Simulation summary

When NbTaW4 (Cmmm) is calculated with LAK, the DOS within ~0.2 eV of EF is 0.418 states/eV per atom. We ran DFT (r2SCAN) on YLuPAsO8 (I-4m2, no. 119) (in the YLuVAsO8 lattice) and found that its mean NN distance is 1.744 angstrom and its mean distance between the phosphorus site and the 4 closest atoms is 1.555 angstrom. We ran DFT-PBEsol on AgTlGeCl6 (P312) and found that its Debye temperature derived from elastic moduli is 128.2 K. We ran hybrid DFT (HSE06) on Ta2NbWRu2 (Cmmm) (+3% uniaxial strain along [001], other dimensions held) and found that its calculated bandgap is 0.00 eV. We ran AM05 on CaPdGa2Si (Imm2) and found that its calculated bandgap is 0.00 eV. When HfZrTi2S8 (P3m1) (-3% uniaxial strain along [11-20]) is calculated with rVV10 (remark: without LO-TO splitting), the highest Γ-point phonon frequency is 363 1/cm. We ran DFT-PBEsol on AuNi2Si (I4/mcm) and found that its Debye temperature derived from elastic moduli is 326.3 K. When InGaAlBAs2N2 (P1, no. 1) is calculated with TASK (remark: doubtful: the gap is so narrow that the bands may be inverted), the average electron effective mass is 0.24 m0. We ran DFT-PBEsol on MgZn2S3 (I-4m2) (+2.25% shear strain between [001] and [110]) and found that its energy difference ΔE with respect to the unstrained lattice is 1.139 meV per atom and its σ_shear is 0.799 GPa. When MgPbSn4Se3S3 (P2/m, no. 10) is calculated with DFT (r2SCAN), the bulk modulus B0 is 47 GPa. When KTe (Pbam, no. 55) (-2.4% biaxial strain parallel to (001), zero out-of-plane strain) is calculated with DFT (r2SCAN), the mean NN distance is 3.123 angstrom, the minimum first-shell distance around Te is 2.853 angstrom and the longest Te bond length in the first coordination shell is 2.853 angstrom. When LaRhPb3 (I4mm, no. 107) is calculated with DFT-PBEsol, the softest optical mode frequency at q = 0 (negative if unstable) is 51.06 1/cm. When LaTi2CoIr (Cmcm, no. 63) is calculated with PET-OMat-S (machine-learned potential), the bulk modulus B0 is 110 GPa. When BaPtGa3 (I4mm, no. 107) is calculated with vdW-DF2, the calculated bandgap is 0.00 eV. We ran DFT-PBEsol on Ga4GeP2Se (I-42m, no. 121) and found that its softest optical mode frequency at q = 0 (negative if unstable) is 79.37 1/cm. We ran DFT (LDA) on NiGaAs (F-43m, no. 216) and found that its DOS within ~0.2 eV of EF is 0.321 states/eV per atom and its average vF is 7.073 10⁵ m/s. We ran SevenNet-0 (machine-learned potential) on WIn2SbO8 (Cmmm, no. 65) and found that its volume is 12.7 Å³ per atom. When WNbCSi (Pmm2, no. 25) is calculated with PBEsol+DMFT, the maximum PM-phase persistent d-shell moment is 0.055 μ_B, the largest equal-time local magnetic moment of any d shell is 1.683 μ_B and the quasiparticle mass enhancement is 1.033. We ran DFT-PBEsol on CoPt5 (P-62m, no. 189) and found that its softest optical mode frequency at q = 0 (negative if unstable) is 75.62 1/cm. When CaLaSi2 (Pmc2_1, no. 26) is calculated with WC (remark: doubtful: it includes the strain energy of another functional's geometry), the heat of formation is -0.66 eV/atom. When Mg2SnGeN4 (Pmn2_1, no. 31) is calculated with r2SCAN+D3(BJ)-ATM, the average high-frequency dielectric constant is 5.123 and the n_avg (long-wavelength limit, mean over directions) is 2.263. When Hf2Sn3S10 (P-3m1, no. 164) (under +3.6% shear between [11-20] and [0001]) is calculated with DFT (LDA), the calculated minimum direct energy gap is 1.524 eV. We ran r2SCAN+D3(BJ) on Hf2SnSSe5 (Cm, no. 8) (uniaxial ε_[010] = +3%, ε⊥ = 0) and found that its mean NN distance is 2.630 angstrom, its minimum first-shell distance around Hf is 2.538 angstrom and its longest Hf bond length in the first coordination shell is 2.740 angstrom. We ran optB88-vdW on Ca2AuAs (Fm-3m) (remark: without LO-TO splitting) and found that its highest Γ-point phonon frequency is 190 1/cm.